Computed values

## anatase-type stannic oxide
MS-B86bl results
energy difference ΔE with respect to the Pbcn phase: 34.25 meV per atom